DFT results

formula & symmetry & case & theory & result \\
\hline
HfTe & No. 109 & +2.25% shear deformation between [110] and [001] & TM & ΔE vs. the undeformed cell 1.814 meV per atom; shear stress component 1.179 GPa \\
BaSr2O3 & Cmcm & - & PBEsol & shear sound speed (polycrystalline) 2.653 km/s; elastic Debye temperature θ_D 338.7 K \\
chalcopyrite BeSiP2 & - & - & GW (G0W0 from r²SCAN) & calculated E_g^dir 1.941 eV \\
Pd3PtSn4 & No. 6 & - & r2SCAN & formation energy from the elements -0.52 eV/atom \\